| Formula | Space group | System | Method | Remark | Result | experimental value |
|---|---|---|---|---|---|---|
| CuCd2AlTe4 | I-4 | - | DD-RSH-CAM with spin-orbit coupling | - | theoretical energy gap 1.9 eV | - |
| AcMg₂Cd₄ | I4/mmm | - | DFT (r2SCAN) | - | enthalpy of formation -0.3 eV/atom | - |
| Rb₆SnI₈ | R3̄ | - | r2SCAN+rVV10, an upper bound | - | polar well depth 0.0 meV atom⁻¹; polarisation switching energy barrier Eb 0.0 meV atom⁻¹ | - |
| TlVTeO₆ | Ima2 | - | r2SCAN+U | - | average volume per atom 14 Å3/atom | - |
| CuBeAuGeTe₄ | I4̄ | temperature: 300 | r2SCAN+rVV10 | - | LTC in the direction of easiest heat flow at 300 K from the phonon Boltzmann equation at the r2SCAN level 2.36 W/mK; average lattice thermal conductivity κL at 300 K without isotope scattering (Boltzmann transport equation, r2SCAN) 2.13 W/mK; 4ph scattering rate Γ_4ph normalised by the total rate for heat-carrying modes at 300 K (BTE with r2SCAN force constants) 18.9 %; r2SCAN BTE mean free path Λ50 at 50% thermal conductivity accumulation at 300 K 67.0 nm; lattice contribution to the thermal conductivity along a at 300 K (Boltzmann transport, r2SCAN functional) 2.36 W/mK; κL along b at 300 K (r2SCAN, phonon BTE) 2.36 W/mK | - |
| MgCdI4 | I-4 | (121) surface | r2SCAN+rVV10 | perhaps lowered by a distortion | specific surface energy 0.3 J/m^2 | - |
| wurtzite beryllium monoxide | - | - | DFT-PBEsol | - | crystallographic density Dx 3.02 g/cm3 | density = 3.02 g/cm³ (wurtzite, ceramic, 298 K) |
| 3R-copper(I) chromite | - | temperature: 300 | Boltzmann equation in the hybrid HSE06 | - | mean relative phonon linewidth at 300 K (BTE, HSE06) 0.60 %; off-diagonal fraction κOD/κL at 300 K from phonon Boltzmann transport at the HSE06 level 0.20 % | - |
| Nb2ON2F | P-1 | - | r2SCAN, from the optical spectrum | - | plasma frequency of the Drude term 2.41 eV | - |
| Ba2HgTe3 | Pnma | temperature: 900, bands: hse06, carriers: holes, doping: 19 | strained cells' stresses (r2SCAN) | - | longitudinal elastic constant supplied to AMSET 50 GPa | - |
| Ta₂Ru₄ZnSn | R3̄m | - | HSE06, harmonic | - | mean vibration frequency ⟨ω⟩ of tin atoms at the HSE06 level 181 1/cm | - |
| Mg3P2 | Ia-3 | - | DFT (r2SCAN) | - | crystallographic density Dx 2.07 g/cm3; energy relative to competing phases -212 meV atom⁻¹; atomization energy per atom 3.20 eV/atom | density = 2.055 g/cm³ |
| AlSbO₄ (aluminium antimonate) | P2/c | - | DFT (r2SCAN) | - | crystallographic density Dx 5.89 g/cm3; energy relative to competing phases 11 meV atom⁻¹; atomization energy per atom 5.22 eV/atom | - |
| HfZrAl₅Si | Pmm2 | (001) face | DFT (r2SCAN) | - | specific surface energy 1.9 J/m^2 | - |
| Cs₄BeBiSb | R3m | - | hybrid DFT (HSE06) | - | theoretical energy gap 1.5 eV | - |
| Sr₃Y₃N₅ | Cm | - | DFT-PBEsol | - | incompressibility 82 GPa | - |
| Li4RuBe12Al12 | I-43m | - | DFT (r2SCAN) | - | crystallographic density Dx 2.63 g/cm3; energy relative to competing phases 169 meV atom⁻¹; atomization energy per atom 3.47 eV/atom; total density of states (TDOS) at EF 0.27 per eV per atom | - |
| Cs₂Rb₂Mg₃Br₄Cl₆ | Cmce | temperature: 300 | Boltzmann equation in r2SCAN | - | mean fractional phonon linewidth at T = 300 K from r²SCAN Boltzmann transport calculations 9.19 % | - |
| Sr₄Ti₃Nb₂O₁₅ | R3̄m | - | DFT (r2SCAN) | - | net spin moment 0.0 μB/atom | - |
| Li₁₆Cu₃₂GaGe₃Si₁₂ | I4mm | - | r2SCAN, for the best-conducting or the mean polarisation | above a zero of ε1 at 2.15 eV that is too damped to count | lowest plasmon energy (best-conducting or mean polarization) 16.54 eV | - |
| PdTe₂ (palladium ditelluride) | Pa3̄ | - | DFT (r2SCAN) | - | net spin moment 0.0 μB/atom | - |
| tetragonal pentatantalum trisilicide | - | - | DFT (r2SCAN) | - | incompressibility 230 GPa | - |
| TlAl₃Te₅ | R32 | - | DFT (r2SCAN) | - | average volume per atom 34 Å3/atom | - |
| Cs₂NaCdBiTe | Pmc2₁ | - | HSE06 with spin-orbit coupling | - | bandgap calculated using HSE06 with SOC 0.61 eV; spin splitting at the top of the valence band with the HSE06 hybrid functional 276 meV; HSE06 linear spin-splitting constant α_VBM 3.18 eV Å; relative weight of the Rashba component in the HSE06 valence-band-edge spin texture 51 %; HSE06 share of the spin texture along one axis near the VBM 100 %; overall weight of one spin axis in the VB-edge spin texture with the HSE06 hybrid functional 99 % | - |
| MgNiAl₂ | Cmcm | - | DFT (r2SCAN) | - | enthalpy of formation -0.4 eV/atom | - |
| chalcopyrite zinc tin diphosphide | I4̄2d | - | DFT (r2SCAN) | - | enthalpy of formation -0.3 eV/atom | formation enthalpy = -86.6 kJ/mol |
| LiY₆Al₃Se₁₄ | P3 | - | the Bethe-Salpeter equation (on r2SCAN's bands) | - | Eb^BSE (lowest singlet exciton) 0.170 eV; offset above S1 of the lowest singlet exciton that is not optically dark 0.000 meV | - |
| RbCu₂VTe₄ | Ama2 | - | DFT (r2SCAN) | - | incompressibility 19 GPa | - |
| Cu₃WO₆ | Pa3̄ | - | hybrid DFT (HSE06) | - | theoretical energy gap 3.4 eV | - |
| Cu₃Ge (tricopper germanide) | P6₃/mmc | - | r2SCAN, from the Fermi surface | - | average plasma frequency ωp 6.80 eV | - |
| Cs2W3Mo3Se3S3 | P-6 | - | r2SCAN+rVV10 | - | average volume per atom 25 Å3/atom | - |
| Zn3MnO4 | P-43m | - | r2SCAN+U | - | site magnetic moment (max.) 4.03 Bohr magnetons; μ0M 0.00 T; E(lowest non-FM order) − E(FM) -3 meV per magnetic atom | - |